First-principles data

Q: What does optB86b-vdW give for Na2H6PtO6 in P-3?
A: The calculated band gap is 2.67 eV.

Task: estimate the TM result for zirconium mononitride (ZrN) in P-62m, No. 189.
Answer: density of states within about 0.2 eV of the Fermi level 0.713 states/eV per atom